Calculated properties

[r2SCAN molecular dynamics] bare Pt(111), one impact of a neutral 6.8 eV Xe atom, incident at 30° from the normal, on a line that passes 0.97 Å from Pt at the top and 1.60 Å from Pt at the top, slab at 0 K, depths below the host's highest atom, negative above it (remark: one trajectory, not a mean): lattice kinetic energy of the slab at time 357.1 fs = 1.91 eV